Simulation summary

* Si-terminated NbSi2(10-12) with one Si atom in the surface plane replaced by Ta: rev-vdW-DF2 h_Ta above the clean-surface top atomic plane 0.27 angstrom, off-center displacement of Ta 0.69 angstrom, distance from the tantalum atom to its nearest silicon neighbor 2.52 angstrom, distance from the tantalum atom to its nearest niobium neighbor 2.59 angstrom, Ta Bader charge 0.27 e, max. host atom displacement 0.18 angstrom
* gaseous InMe(SMe), name: (methanethiolato)(methyl)indium: CCSD(T)//ωB97X-D3(BJ) (remark: not checked against measurements) ionization energy without geometry relaxation 7.19 eV, IP_ad 6.35 eV, EA_vert 1.43 eV, adiabatic electron affinity 1.92 eV, negative-ion vertical detachment energy 2.16 eV
* diamond (C), Mg_{C}, charge +1, spin 3/2, about Td symmetry, nucleus: Mg with 12 C at 1.87 to 2.56 Å, part of the defect, 1.87 Å from the atom with the most spin: DD-PBE0 on HSE06 geometries (remark: the isotropic part lacks core polarization) A_iso(²⁵Mg) 11.9 MHz, ²⁵Mg axial hyperfine parameter b (A∥ = a + 2b) 0.00 MHz
* aqueous equilibrium [Bi(NH3)(H2O)7]³⁺ ⇌ [Bi(NH3)(OH)(H2O)5]²⁺ + H2O + H⁺: PBE0-D3(BJ)/SMD//B3LYP-D4 with no outer waters and a literature proton hydration energy (remark: the same calculation in ωB97M-V/SMD missed its lab check; the method's mean absolute error on like measurements is 4.1 log units) acid ionization constant (pK_a) at 25 °C -0.3
* otherwise hydrogen-terminated Si(110) surface, reaction CH3* + H* → CH4(g) (recombinative desorption) at two top atoms that surface each other across a trough (Ge-CH3 and Ge-H), surface supercell of 1.25 nm²: transition-state theory on HSE06-D3(BJ)//r2SCAN+rVV10 (remark: r2SCAN+rVV10 missed its lab check on barriers; a state with two lone dangling bonds may have a lower, spin-polarized form) log10 k_IS→TS (k in s⁻¹, IS = start of the path) at 400 °C -4.9, log10 k_IS→TS (k in s⁻¹, IS = start of the path) at 600 °C -0.8, log10 k_IS→TS (k in s⁻¹, IS = start of the path) at 800 °C 1.8, log10 k_IS→TS (k in s⁻¹, IS = start of the path) at 1000 °C 3.6
* monoclinic (P21/c) ZrO2 with Y on 6.25% of the cation sites and Ta on 6.25% of the cation sites, stress-free, one quasi-random Zr28Y2Ta2O64 cell: r2SCAN+rVV10 (remark: not checked against measurements) B_VRH 163 GPa, isotropic aggregate shear modulus, (G_V + G_R)/2 91 GPa
* isolated system of one neutral technetium atom and one neutral antimony atom, most stable electronic state found, E = 0 for the dissociated atoms: scalar-relativistic r2SCAN (remark: not checked against measurements; r2SCAN's free Tc atom has a configuration that isn't the lowest in CCSD(T)) interaction energy ΔE_int at 1.1 Å 164.9 eV, interaction energy ΔE_int at 1.2 Å 109.2 eV, interaction energy ΔE_int at 1.3 Å 71.98 eV, interaction energy ΔE_int at 1.4 Å 47.52 eV, interaction energy ΔE_int at 1.5 Å 30.89 eV, interaction energy ΔE_int at 1.6 Å 19.41 eV
* Si3N4 in P63/m, β-Si3N4-type structure, in tension along [10-11], other stresses relaxed: DFT-r2SCAN smallest Christoffel matrix eigenvalue ρv² over all directions at 22.5% tensile strain 44.0 GPa
* wurtzite ZnO in P63mc, (H_{i}–N_{O}) defect complex, charge +1, spin 1/2, about Cs symmetry, nucleus: O with 4 Zn at 1.91 to 2.00 Å, 3.23 Å from the atom with the most spin, mean of 2 alike: r2SCAN on HSE06 geometries C_Q(¹⁷O) -0.80 MHz, integrated spin magnetization in the atom's Voronoi volume 0.027 electrons
* ruthenium (0001) (clean starting surface, added chlorine coverage 11.9 nm⁻²), recoil ejection of Cl from the surface, single recoil event of 2.976 eV, outermost Cl knocked outward at 0° to the surface normal, 1 Cl-Ru bond to the substrate, 0.76 nm² supercell at 0 K: r2SCAN molecular dynamics potential energy change at 14.65 fs 0.62 eV, potential energy change at 28.03 fs 1.22 eV, potential energy change at 47.21 fs 1.79 eV, potential energy change at 71.15 fs 2.16 eV, potential energy change at 97.94 fs 2.35 eV
* polar orthorhombic HfO2 in Pca21, Pd_{Hf}: DD-RSH-CAM d_min(Pd–O), q = -1 2.00 angstrom, distance of the Pd atom from the lattice site, charge -1 0.28 angstrom, d_min(Pd–O), q = -2 2.13 angstrom, distance of the Pd atom from the lattice site, charge -2 0.24 angstrom, d_min(Pd–O), q = -3 2.12 angstrom, distance of the Pd atom from the lattice site, charge -3 0.35 angstrom
* dissociation of ZnF2⁻ into ZnF and F⁻ in the gas phase: ωB97M-V//ωB97X-D3(BJ) (remark: not checked against measurements) dissociation energy (T = 0 K) 2.69 eV
* HI adsorbed on Ni/Si-terminated NiSi(111): r2SCAN+rVV10//rev-vdW-DF2 (remark: the same calculation in rev-vdW-DF2 missed its lab check on binding energies; some starts fell apart, so it may be short-lived) G_ads (harmonic), 10 Pa, 200 °C 0.64 eV, G_ads (harmonic), 10 Pa, 300 °C 0.85 eV, G_ads (harmonic), 10 Pa, 400 °C 1.05 eV
* alpha-Al2O3 in R-3c, Si on Al's site next to a vacancy of O, in its lowest form at each charge: DFT-r2SCAN (remark: not checked against measurements) relaxation volume for q = -1, E_F at the VBM 7.3 Å^3, relaxation volume of the defect with charge -1, electron chemical potential at the CBM -0.6 Å^3, formation energy shift per percent of tensile biaxial (001) strain, q = -1, at E_F = E_V -239 meV/%, dE_f/dε for uniaxial stress ∥ [100] (ε > 0 in tension, q = -1, E_F = E_VBM, min. over orientations) -214 meV/%, upper limit over orientations of the formation energy vs. tensile strain slope, uniaxial stress along [100], charge -1, Fermi energy at the valence band edge 39 meV/%
* the reaction CH2C(O)CHC(C)O* + O* → CHC(O)CHC(C)O* + OH* on Mo(111): harmonic transition-state theory on r2SCAN+rVV10//rev-vdW-DF2 (remark: the same calculation in rev-vdW-DF2 missed its lab check on barriers) common logarithm of the rate constant of the forward reaction in s⁻¹ per site, at 200 °C and unit coverages -1.0, common logarithm of the rate constant of the forward reaction in s⁻¹ per site, at 300 °C and unit coverages 1.5, common logarithm of the rate constant of the forward reaction in s⁻¹ per site, at 400 °C and unit coverages 3.3, log10 of the reverse rate constant in s⁻¹ at 300 °C, per site at unit coverages 7.3
* gaseous AlFBr⁻, singlet, anion of: bromofluoroaluminium: ωB97X-D3(BJ) Al–F distance 1.719 angstrom, Al–Br distance 2.504 angstrom, Br-Al-F bond angle 98 degrees